Crystal, Space group, System, Functional, Remark, Result
Ge (Fd-3m) substitutionally doped with 1.4×10²¹ cm⁻³ V (3.12 at.%), -, "periodically doped with neutral impurities, r2SCAN cell parameters from before doping, excluding SOC, CB edge read at the L point", HSE06 on r2SCAN geometries, not checked against measurements, εv − εF for the undoped host with a jellium background at matched hole concentration 0.492 eV
cubic BN, "F-43m, No. 216", "S–C defect pair (S_{N}–C_{N}), charge 0, Cs symmetry, atom: the defect's C, with 4 B as neighbours", PBEsol at r2SCAN's lattice, -, highest single-atom vibrational wavenumber with all other atoms frozen 1015 cm⁻¹
a shorted capacitor of tetragonal (P4mm) KNbO3 (001) between Rh-ended RhAl(001) electrodes, -, "16 cation planes thick, ending in NbO2 below and KO above, CsCl-type RhAl strained to fit the film, abrupt single-domain model, polarized toward the top interface", PBEsol with a finer k-mesh on r2SCAN+rVV10 geometries, "the same calculation in HSE06 missed its lab check; the electrode is strained by up to 5.6%; sensitive to the k-mesh; carriers spilled into the film in r2SCAN+rVV10, so barriers and fields reflect a pinned band edge, not the interface", Φn (P pointing away from the interface) -0.06 eV; electron barrier Φe at the interface with positive bound polarization charge -0.10 eV; Schottky barrier for holes ΦBp (P away from the contact) 1.61 eV; depth of the valence-band maximum below the electrode Fermi level (P toward the interface) 1.65 eV
the second transition state in the aqueous cleavage of the Si-N bond of Si(CH2SiH3)(OH)2-NHSiH3 (a cluster model of SiCN) by H2F3⁻, -, "3 further explicit waters, etchant at 1 mol/L, associative path; at this point: Si-N breaks", ωB97M-V/SMD//B3LYP-D4, -, bond order (Wiberg) of the Si–N linkage to the departing fragment 0.20; q_IAO(central Si) 1.84 e; partial charge on the leaving nitrogen from intrinsic atomic orbital analysis -0.97 e
"initially bare Ta(110), after adsorbing 13.0 Cl per nm²", -, "removal of one surface atom as TaCl3(g), 0.92 nm² cell", rev-vdW-DF2//r2SCAN+rVV10, not checked against measurements; an upper bound, "energy cost of removal at the easiest site found, with any ligands abstracted from the surface 2.38 eV"
a-GaZnO (Ga:Zn = 2:1), -, "Ga atom (bonded to 5 O; 2.48 Å from the defect) at interstitial H (charge +1; as a hydroxyl; nearest metals Ga at 2.5 Å, Ga at 2.6 Å, Ga at 2.7 Å, Zn at 2.9 Å and Ga at 2.9 Å)", r²SCAN, such values missed their lab check; a learned potential made the glass; includes a lasting rearrangement of the glass, NQCC C_Q for Ga-71 10.7 MHz; quadrupole asymmetry parameter η 0.80
the aqueous cleavage of the Si-O bond of SiF3-OB(OH)2 (a cluster model of borosilicate glass) by acid hydrolysis with H3O⁺, -, "3 further explicit waters, etchant at 1 mol/L, associative path", ωB97M-V/C-PCM//B3LYP-D4, "this method missed its lab check; probably too high, as the hydronium must stay beside the bond", TS4 Gibbs energy ΔG referenced to the separate reactants at 25 °C (Si–O bond rupture) 70.7 kJ mol⁻¹
substitutional Ta on the Si site 4.5 Å below the Mo/Si-terminated (110) surface of tetragonal MoSi2, -, -, r2SCAN+rVV10 on rescaled rev-vdW-DF2 geometries, the same calculation in rev-vdW-DF2 missed its lab check on pure metals, formation energy of substitutional Ta on the Si site (referenced to the elemental solids) 2.27 eV
amorphous In-Ga-Zn oxide (In:Ga:Zn = 2:3:1), -, "O atom (neighbours Ga at 1.82 Å (which has 5 O), Ga at 1.86 Å (5 O), In at 2.07 Å (5 O); 3.01 Å from the defect) at an O vacancy (charge 0; the missing O was bonded to 1 In and 2 Ga; nearest metals Ga at 1.6 Å, Ga at 1.6 Å, In at 2.3 Å, Ga at 3.5 Å and Ga at 3.8 Å), 1 eV broadening, energy scale calibrated to ZnO's measured peak", r2SCAN with half a core hole, such values missed their lab check; a learned potential made the glass, oxygen K-edge XAS onset (0.25 Mb cross-section threshold) 531.22 eV; intensity-weighted mean energy of the O K-edge absorption (528–548 eV) 539.60 eV; oxygen K-edge absorption peak energy (1st of 3 peaks) 534.5 eV; energy position of oxygen K-edge XANES peak 2 of 3 539.5 eV; energy of the 3rd of 3 peaks in the O K-edge XAS spectrum 542.2 eV
monoclinic ZrO2, -, "La–C defect pair (La_{Zr}–C_{O}), charge 0, spin 1/2, on the O site with 4 Zr at a mean 2.21 Å, about C1 symmetry, nucleus: O with 1 C at 1.39 Å and 3 Zr at 2.23 to 2.45 Å, 1.39 Å from the atom with the most spin", HSE06, -, ¹⁷O HFC principal value Aii (lowest in magnitude) 9.63 MHz; intermediate-magnitude principal value of the ¹⁷O hyperfine tensor 11.4 MHz; ¹⁷O HFC principal value Aii (greatest in magnitude) -90.5 MHz; core-polarization contribution to the ¹⁷O isotropic hyperfine coupling constant 28.2 MHz
α-cristobalite SiO2(101) with 4.9 Q3 silanols (single Si-OH) per nm², -, "reaction CoCp(CO)2 → Co(C5H5)(CO)* + CO (neutral ligand's displacement), 1.63 nm² surface cell", transition-state theory on r2SCAN+rVV10, not checked against measurements; the products lie above the transition state, "log k (base 10, s⁻¹) referenced to the adsorbed state, T = 300 °C -2.8; log k (base 10, s⁻¹) referenced to the adsorbed state, T = 400 °C -0.4"
Mo(110) (clean surface), -, "ordered monolayer of the alcohol C10H5F17O (R-OH → RO* + ½ H2, R = 1H,1H,2H,2H-perfluorodecyl), coverage 3.58 molecules nm⁻², 1 per surface cell", rev-vdW-DF2, this kind of calculation missed its lab check, "SAM thickness (uncoated surface's top atom to molecules' top atom, H atoms excluded) 14.0 angstrom"
In2O3 (amorphous), -, "In atom (with a share of the trapped electrons; neighbours O at 2.05, 2.13 and 2.23 Å; nearest metal In at 3.00 Å; 4.37 Å from the defect) at interstitial H (charge -1; as a hydroxyl; nearest metals In at 2.3 Å, In at 2.6 Å, In at 2.7 Å, In at 2.9 Å and In at 3.0 Å)", r²SCAN, "not checked against measurements; a learned potential made the glass; metals trap two of the electrons, and in HSE06 such forms are almost never as stable as charge +1; includes a lasting rearrangement of the glass; without the cell's charged background, about 0.2 eV higher per unit of positive charge; with the core hole its sign may differ", "initial-state In 1s core-level binding energy shift relative to the In average in the defect-free film 0.78 eV; In 1s binding energy shift without final-state effects, relative to the same atom in the absence of the defect 0.29 eV"
amorphous phase of Al2O3, -, "one triplet O2 molecule, lowest-energy site in one cell, centered 2.23 Å from the nearest atom of the pristine glass, shortest O–O contact 2.41 Å", rev-vdW-DF2 on r2SCAN+rVV10 geometries, not checked against measurements; a learned potential made the glass; the search can miss sites where the gas takes an electron or reacts, E(host + dissolved gas) − E(host) − E(free gas) 0.64 eV
GaAs, F-43m, "Ni on Ga's site at the Ga core of the perfect 60° dislocation, Burgers vector 1/2⟨110⟩, line along ⟨110⟩, glide plane (111), core structure: glide set, with a 5/7 ring and a single period, one defect per 16.0 Å of line", r²SCAN, not checked against measurements, "0/-1 charge-state transition energy in the bulk crystal, away from the dislocation, referenced to the bulk valence band edge 0.29 eV"
the reaction HCHO* → HCO* + H* on Ir(111) precovered with 1.9 (EtCp) per nm², -, 1.61 nm² cell, harmonic transition-state theory on rev-vdW-DF2, this method missed its lab check on clean surfaces' barriers; any barrier to entering the layer is left out; the saddle is mainly another motion than the bond's breaking, "common logarithm of the reaction probability per surface collision from the gas phase at 300 °C, layer blocking not included 0.0"